DFT results

With r2SCAN, we obtain for orthorhombic LaSc2Mg in Immm, orthorhombic an average Bader volume of La of 32.4 Å³, an average Bader volume of Sc of 25.6 Å³ and an average Bader volume of Mg of 26.8 Å³.
With r2SCAN+U, we obtain for rhombohedral In2AlMoO6 in R3, rhombohedral an average Bader volume of In of 11.9 Å³, an average Bader volume of Al of 3.3 Å³, an average Bader volume of Mo of 12.3 Å³ and an average Bader volume of O of 12.3 Å³.
Calculations on orthorhombic Ca2Cu3 in Cmce, orthorhombic with r2SCAN yield an average Bader volume of Ca of 15.1 Å³ and an average Bader volume of Cu of 22.9 Å³.
Calculations on C3H6O2 in P21/c with r2SCAN+rVV10 yield an average Bader volume of C of 7.7 Å³, an average Bader volume of H of 5.5 Å³ and an average Bader volume of O of 17.0 Å³.